{"compound": "ZrN on a GaN(0001) substrate", "method": "r²SCAN with HSE06 band edges", "remark": "this method failed its lab check", "Schottky barrier Φn [eV]": 0.95, "Schottky barrier Φp [eV]": 2.20}
{"compound": "cubic BeSe(110) grown on monoclinic InGa3N4(010) [wurtzite (11-20)]", "method": "r²SCAN+rVV10 with HSE06 band edges", "valence-band offset (BeSe minus InGa3N4) [eV]": 0.09, "conduction-band offset (BeSe minus InGa3N4) [eV]": 1.24}